{"formula": "a-Al2O3 with a surface OH coverage of 7.2 per nm²", "case": "dicarbonyl(methylcyclopentadienyl)(nitrosyl)molybdenum adsorbed on a full inhibitor layer of aniline (bound by aniline + OH* → C6H6N* + H2O; 4.5 per nm²), supercell area of 1.11 nm²", "xc": "rev-vdW-DF2//r2SCAN+rVV10", "remark": "not checked against measurements; one patch of a glass that a learned potential made; the slab has a lower form", "energy of molecular adsorption, with negative values meaning bound [eV]": -0.53}
{"formula": "amorphous SiO2 with 4.1 OH per nm², carrying the product of O-H* + RuCp2 → O-Ru(C5H5)* + CpH", "case": "H2 adsorbed, supercell area of 1.45 nm²", "xc": "r2SCAN+rVV10", "remark": "not checked against measurements; one patch of a glass that a learned potential made; the precursor's own reaction is doubtful; the slab has a lower form", "energy of molecular adsorption, with negative values meaning bound [eV]": -0.39}
{"formula": "clean W(110) surface", "case": "HfCl4 adsorbed on a full inhibitor layer of isopropanol (bound by iPrOH → C3H7O* + ½ H2; 4.0 per nm²), supercell area of 1.48 nm²", "xc": "rev-vdW-DF2//r2SCAN+rVV10", "remark": "not checked against measurements; it binds more strongly between the inhibitors", "energy of molecular adsorption, with negative values meaning bound [eV]": -0.33}
{"formula": "clean Mo(110) surface", "case": "tricarbonyl(trimethylenemethane)ruthenium adsorbed on a full inhibitor layer of trimethoxy(propyl)silane (bound by Si(nPr)(OMe)3 → SiC5H13O2* + CH2O* + ½ H2; 2.0 per nm²), supercell area of 1.54 nm²", "xc": "r2SCAN+rVV10", "remark": "not checked against measurements", "energy of molecular adsorption, with negative values meaning bound [eV]": -0.69}
{"formula": "hydroxylated monoclinic ZrO2(-111), with 4.5 bridging OH per nm²", "case": "HfCl4 adsorbed on a full inhibitor layer of butylphosphonic acid (bound by BuPO3H2 + OH* → PC4H10O3* + H2O; 4.5 per nm²), less one molecule per cell,, 1.33 nm² cell", "xc": "r2SCAN+rVV10", "remark": "not checked against measurements; a better pose may have been missed; includes a rearrangement of the surface; the reference layer relaxed to a lower form", "energy of molecular adsorption, with negative values meaning bound [eV]": -0.47}
{"formula": "a-Si3N4 with 4.3 NH2/nm² and 4.3 NH/nm²", "case": "1-hexyne adsorbed, supercell area of 1.16 nm²", "xc": "HSE06-D3(BJ)//r2SCAN+rVV10", "remark": "not checked against measurements; one patch of a glass that a learned potential made; the slab has a lower form", "energy of molecular adsorption, with negative values meaning bound [eV]": -0.87}
{"formula": "bare Ru(0001)", "case": "tricarbonyl(trimethylenemethane)ruthenium adsorbed on a full inhibitor layer of trimethoxy(propyl)silane (bound by Si(nPr)(OMe)3 → SiC6H15O3* + ½ H2; 1.9 per nm²), less one molecule per cell,, 1.57 nm² cell", "xc": "r2SCAN+rVV10", "remark": "not checked against measurements", "energy of molecular adsorption, with negative values meaning bound [eV]": -1.09}
{"formula": "clean Co(0001) surface", "case": "bis(ethylcyclopentadienyl)ruthenium adsorbed on a full inhibitor layer of ethanol (bound by EtOH → C2H5O* + ½ H2; 5.4 per nm²), supercell area of 1.47 nm²", "xc": "rev-vdW-DF2//r2SCAN+rVV10", "remark": "not checked against measurements", "energy of molecular adsorption, with negative values meaning bound [eV]": -0.55}